Crystal & Space group & Method & Remark & Bandgap calculated with spin–orbit coupling (SOC) [eV] \\
\hline
telluronevskite (Bi3TeSe2) & P-3m1 & r2SCAN+rVV10 & - & 0.00 \\
hexagonal Zn10Au3Ag3 & P-62m & r²SCAN & - & 0.00 \\
hexagonal PbAl3Ga2Ba5 & P-6m2 & r²SCAN & - & 0.00 \\
cubic Pd2ScSb & Fm-3m & HSE06 & - & 0.00 \\
monoclinic BiGaSr2P & P21/m & r2SCAN+rVV10 & - & 0.00 \\
Hg4Se3S & Pmn21 & HSE06 & - & 0.00 \\
rhombohedral BiY5P4 & R-3m & HSE06 & - & 0.00 \\
tetragonal Zn3AgPt2 & P4/mmm & r²SCAN & - & 0.00 \\
cubic AuLiPo & F-43m & HSE06 & - & 0.00 \\
rhombohedral AcLuSe2 & R-3m & HSE06 & - & 0.00 \\
hexagonal InPtRhLa & P-6m2 & r²SCAN & - & 0.00 \\
ZrAgAuIn & F-43m & r²SCAN & - & 0.00 \\
cubic MnYb2H6 & Fm-3m & r²SCAN & - & 0.00 \\
orthorhombic AuAgSr4N2 & Amm2 & HSE06 & - & 0.00 \\
hexagonal GaIrTa & P-62m & r²SCAN & - & 0.00 \\
tetragonal Au2CuMn & P4/mmm & r²SCAN & - & 0.00 \\
monoclinic Nb3TaTi & C2/m & r²SCAN & - & 0.00 \\
orthorhombic Ga2Ti5Te2 & Cmce & r²SCAN & - & 0.00 \\
Mg31ZnO32 & Pm-3m & HSE06 & - & 6.32 \\
monoclinic ZrHfSc3 & C2/m & r²SCAN & - & 0.00 \\
tetragonal Sn4Au3CuLa2 & P-4m2 & r²SCAN & - & 0.00 \\
hexagonal SnNi5Nd & P63/mmc & r²SCAN & 4f levels left out & 0.00 \\
rhombohedral SnGaPdCa & R3m & r²SCAN & - & 0.00 \\
monoclinic ordered SnTe0.75Se0.25 & P2/c & HSE06 & - & 0.14 \\
BaRuAuP & P4/nmm & r²SCAN & - & 0.00 \\
monoclinic Tl2K2Te2S & C2/m & HSE06 & - & 0.00 \\
full-Heusler SnZrRu2 & - & r²SCAN & - & 0.00 \\
Rh2GaSn & P4/mmm & r²SCAN & - & 0.00 \\
BaMg3Sn2 & C2/m & r²SCAN & - & 0.00 \\
MnRuIr4 & Pmmm & r²SCAN & - & 0.00 \\
AuGaSb & P-1 & HSE06 & - & 0.00 \\
trigonal NbHfCAs & P-3m1 & r²SCAN & - & 0.00 \\